Calculated properties

Formula; Case; Functional; Remark; Lower limit of log10 of the uptake rate on oxidised Cu over that on SiO₂ at 150 °C; Lower limit of log10 of the uptake rate on oxidised Cu over that on SiO₂ at 250 °C; Lower limit of log10 of the uptake rate on oxidised Cu over that on SiO₂ at 350 °C; Upper end of the estimated range of log10 of the oxidized Cu to SiO₂ uptake rate ratio at 150 °C; Upper end of the estimated range of log10 of the oxidized Cu to SiO₂ uptake rate ratio at 250 °C; Upper end of the estimated range of log10 of the oxidized Cu to SiO₂ uptake rate ratio at 350 °C
(100) face of Cu₂O with 5.6 bridging OH groups per square nanometer, as a model of natively oxidized copper, against amorphous SiO₂ with 4.1 OH groups per square nanometer; "initial uptake of HfCl4 after the inhibitor ethanol (100 Pa; a layer with a one-molecule gap in each cell wherever it stays), under 10 Pa of precursor"; transition-state theory on optB88-vdW//r2SCAN+rVV10 (no better than guessing on published processes); "r2SCAN+rVV10 missed its lab check on sticking probabilities; first steps on ideal surfaces, not a film's selectivity; one patch of a glass that a learned potential made; the limits are for a further step that takes 1 s or no time; the slab has a lower form; this approach missed its lab check on selectivity; uptake on oxidised Cu may be too low"; -3.3; -3.5; -3.5; 0.0; 0.0; -0.1